Relaxed structures from a DFT study of these cases:
- a 2-atom Ta cluster on Si(100)-(2×1), with one H on each dimer atom
- a single Ta adatom on Si(100)-(2×1), with one H on each dimer atom
- a 3-atom Ta cluster on Si(100)-(2×1), with one H on each dimer atom

They can include metastable forms and reference structures, such as a clean host or a free molecule. Learned potentials proposed many of the starting structures, and made any amorphous part.

A slab (H24Si56Ta, net moment 1 μB), relaxed in r2SCAN+rVV10 with the first 32 atoms held:
81
Lattice="10.8715 0 0 0 10.8715 0 0 0 28.8" pbc="T T F"
H 0.804 0.807 2.006
H 6.238 0.805 2
H 1.911 1.913 2.006
H 7.349 1.916 2
H 3.522 3.525 2.006
H 8.956 3.523 2
H 4.629 4.631 2.006
H 10.066 4.633 2
H 0.802 6.241 2
H 6.24 6.243 2.006
H 7.347 7.349 2.006
H 1.913 7.351 2
H 3.52 8.959 2
H 8.958 8.961 2.006
H 4.631 10.069 2
H 10.064 10.067 2.006
Si -0.001 0.001 2.928
Si 5.434 0.001 2.928
Si 2.716 2.719 2.928
Si 8.152 2.719 2.928
Si -0.001 5.437 2.928
Si 5.434 5.437 2.928
Si 2.716 8.155 2.928
Si 8.152 8.155 2.928
Si 4.076 1.36 4.287
Si 9.511 1.36 4.287
Si 1.358 4.078 4.287
Si 6.793 4.078 4.287
Si 4.076 6.796 4.287
Si 9.511 6.796 4.287
Si 1.358 9.514 4.287
Si 6.793 9.514 4.287
Si 8.121 0.016 5.633
Si 5.471 2.692 5.623
Si 10.843 2.747 5.644
Si 2.702 5.468 5.633
Si 0.026 8.119 5.623
Si 2.74 10.849 5.645
Si 8.172 5.418 5.67
Si 5.408 8.182 5.669
Si 1.355 1.363 6.906
Si 4.073 4.056 6.893
Si 9.533 9.516 6.893
Si 6.791 1.358 7.044
Si 1.36 6.798 7.044
Si 6.789 6.8 6.959
Si 9.51 4.08 7.088
Si 4.068 9.522 7.096
Si 10.866 0.014 8.226
Si 2.704 2.724 8.226
Si 5.353 5.398 8.292
Si 8.193 8.236 8.294
Si 8.134 2.697 8.444
Si 0.02 5.455 8.445
Si 5.43 0.05 8.456
Si 2.668 8.16 8.456
Si 9.58 1.295 9.703
Si 3.98 1.449 9.712
Si 1.423 4.01 9.703
Si 1.269 9.609 9.712
Si 6.751 4.063 9.791
Si 4.02 6.743 9.765
Si 9.526 6.839 9.79
Ta 6.696 6.893 9.782
Si 6.846 9.568 9.766
Si 2.194 0.524 10.926
Si 0.491 2.227 10.91
Si 4.891 3.22 10.955
Si 3.189 4.912 10.954
Si 10.369 8.699 10.955
Si 8.678 10.4 10.954
Si 8.126 5.464 11.098
Si 5.161 8.428 11.121
H 6.254 7.333 11.624
H 2.565 0.153 12.321
H 0.106 2.612 12.3
H 2.79 5.272 12.348
H 8.318 10.801 12.348
H 5.245 2.827 12.352
H 8.604 4.989 12.42
H 10.762 8.345 12.352

A slab (H24Si56Ta, net moment 1 μB), relaxed in PBEsol with the first 32 atoms held:
81
Lattice="10.8715 0 0 0 10.8715 0 0 0 28.8" pbc="T T F"
H 0.804 0.807 2.006
H 6.238 0.805 2
H 1.911 1.913 2.006
H 7.349 1.916 2
H 3.522 3.525 2.006
H 8.956 3.523 2
H 4.629 4.631 2.006
H 10.066 4.633 2
H 0.802 6.241 2
H 6.24 6.243 2.006
H 7.347 7.349 2.006
H 1.913 7.351 2
H 3.52 8.959 2
H 8.958 8.961 2.006
H 4.631 10.069 2
H 10.064 10.067 2.006
Si -0.001 0.001 2.928
Si 5.434 0.001 2.928
Si 2.716 2.719 2.928
Si 8.152 2.719 2.928
Si -0.001 5.437 2.928
Si 5.434 5.437 2.928
Si 2.716 8.155 2.928
Si 8.152 8.155 2.928
Si 4.076 1.36 4.287
Si 9.511 1.36 4.287
Si 1.358 4.078 4.287
Si 6.793 4.078 4.287
Si 4.076 6.796 4.287
Si 9.511 6.796 4.287
Si 1.358 9.514 4.287
Si 6.793 9.514 4.287
Si 8.118 0.019 5.63
Si 5.476 2.686 5.619
Si 10.841 2.748 5.642
Si 2.699 5.472 5.63
Si 0.031 8.113 5.619
Si 2.742 10.848 5.643
Si 8.172 5.416 5.665
Si 5.405 8.184 5.665
Si 1.355 1.363 6.898
Si 4.068 4.048 6.875
Si 6.788 6.801 6.946
Si 9.541 9.521 6.874
Si 6.791 1.358 7.045
Si 1.36 6.798 7.044
Si 9.509 4.08 7.081
Si 4.067 9.522 7.091
Si 10.864 0.016 8.218
Si 2.701 2.725 8.218
Si 5.348 5.388 8.267
Si 8.201 8.241 8.267
Si 5.427 0.045 8.448
Si 8.133 2.706 8.437
Si 0.012 5.457 8.437
Si 2.672 8.162 8.448
Si 9.576 1.298 9.69
Si 3.98 1.448 9.698
Si 1.419 4.014 9.69
Si 4.03 6.744 9.746
Ta 6.695 6.894 9.742
Si 1.269 9.609 9.698
Si 6.846 9.56 9.747
Si 6.746 4.077 9.772
Si 9.512 6.844 9.772
Si 2.191 0.527 10.906
Si 0.494 2.223 10.888
Si 4.886 3.228 10.928
Si 3.194 4.911 10.927
Si 10.362 8.703 10.928
Si 8.679 10.395 10.927
Si 8.107 5.482 11.095
Si 5.167 8.422 11.101
H 6.286 7.303 11.585
H 2.565 0.153 12.313
H 0.105 2.613 12.29
H 5.244 2.842 12.339
H 2.806 5.279 12.335
H 10.748 8.346 12.339
H 8.311 10.784 12.336
H 8.589 5.001 12.427

A slab (H24Si56Ta, net moment 1 μB), relaxed in rev-vdW-DF2 with the first 32 atoms held:
81
Lattice="10.8715 0 0 0 10.8715 0 0 0 28.8" pbc="T T F"
H 0.804 0.807 2.006
H 6.238 0.805 2
H 1.911 1.913 2.006
H 7.349 1.916 2
H 3.522 3.525 2.006
H 8.956 3.523 2
H 4.629 4.631 2.006
H 10.066 4.633 2
H 0.802 6.241 2
H 6.24 6.243 2.006
H 7.347 7.349 2.006
H 1.913 7.351 2
H 3.52 8.959 2
H 8.958 8.961 2.006
H 4.631 10.069 2
H 10.064 10.067 2.006
Si -0.001 0.001 2.928
Si 5.434 0.001 2.928
Si 2.716 2.719 2.928
Si 8.152 2.719 2.928
Si -0.001 5.437 2.928
Si 5.434 5.437 2.928
Si 2.716 8.155 2.928
Si 8.152 8.155 2.928
Si 4.076 1.36 4.287
Si 9.511 1.36 4.287
Si 1.358 4.078 4.287
Si 6.793 4.078 4.287
Si 4.076 6.796 4.287
Si 9.511 6.796 4.287
Si 1.358 9.514 4.287
Si 6.793 9.514 4.287
Si 8.121 0.015 5.644
Si 5.472 2.69 5.633
Si 2.703 5.468 5.644
Si 0.028 8.117 5.632
Si 10.842 2.747 5.655
Si 8.169 5.42 5.681
Si 5.407 8.182 5.681
Si 2.741 10.849 5.657
Si 1.354 1.363 6.927
Si 4.073 4.053 6.908
Si 9.536 9.516 6.908
Si 6.788 6.802 6.983
Si 6.79 1.357 7.063
Si 9.508 4.081 7.104
Si 1.361 6.799 7.062
Si 4.068 9.522 7.115
Si 10.862 0.015 8.256
Si 2.703 2.727 8.256
Si 5.351 5.392 8.322
Si 8.197 8.238 8.322
Si 5.429 0.049 8.483
Si 8.132 2.7 8.468
Si 0.018 5.458 8.468
Si 2.669 8.16 8.483
Si 9.574 1.298 9.739
Si 3.979 1.448 9.748
Si 1.419 4.015 9.739
Si 1.269 9.61 9.748
Si 6.749 4.059 9.827
Si 4.016 6.742 9.801
Si 9.53 6.841 9.827
Ta 6.691 6.898 9.824
Si 6.847 9.573 9.802
Si 2.192 0.526 10.972
Si 0.485 2.233 10.954
Si 4.891 3.217 11.003
Si 3.186 4.913 11.001
Si 10.373 8.698 11.003
Si 8.677 10.403 11.002
Si 8.124 5.465 11.15
Si 5.147 8.442 11.177
H 6.256 7.334 11.669
H 0.087 2.631 12.348
H 2.57 0.147 12.374
H 5.252 2.818 12.407
H 2.784 5.285 12.403
H 10.772 8.337 12.407
H 8.306 10.805 12.403
H 8.626 4.963 12.465
